At the LDA+U level, ordered SrZr0.5Ti0.5O3 [C2/m] shows a calculated band gap of 2.81 eV.
At the GGA-PBEsol level, B3 beryllium telluride (-0.75% uniaxial deformation along [001]) shows a calculated band gap of 1.70 eV. In experiments on unstrained BeTe (F-43m), the band gap is 2.8 eV.
At the GGA-PBEsol level, ilmenite zinc tin trioxide (biaxial ε_∥ = -3%, (0001) plane) (remark: without LO-TO splitting) shows a top optical phonon of 641 cm⁻¹.
According to EAM (force field), Ag5Cu3 [P4/mmm] (+0.75% uniaxial strain along [110]) has a volume of 15.1 Å³ per atom.